Formula  Symmetry  Method  Calculated smallest direct gap [eV]
Li3AlAs2Mo2O14  P-1  r2SCAN0  5.399